First-principles data

orthorhombic ZnCl$_{2}$ [No. 58] was studied in LDA, where its computed smallest direct gap equals 3.031 eV.
Within RS-DDH, triclinic C$_{10}$H$_{16}$O$_{5}$ [No. 1] is found to have a computed smallest direct gap of 9.348 eV.